Simulation summary

## HfZr₃Au₄Al₄ (Imm2)
MACE-MPA-0 (machine-learned potential) results
remark: doubtful: the cell and its end members may not have kept one structure
formation energy referenced to the P-6m2 phases of ZrAuAl and HfAuAl: -1.890 meV atom⁻¹

## HfZrAu₂Al₂ (Amm2)
HSEsol results
remark: doubtful: the cell and its end members may not have kept one structure
formation energy referenced to the P-6m2 phases of ZrAuAl and HfAuAl: -24.79 meV atom⁻¹